First-principles data

At the r²SCAN+rVV10 level, Ba2O6PbPt2Sr (Cm) shows a hole mass (harmonic mean over directions) of 1.598 m_e and an energy of mixing from BaSrPtO3 and BaPbPtO3 in the C2/m structure of -0.922 meV/atom.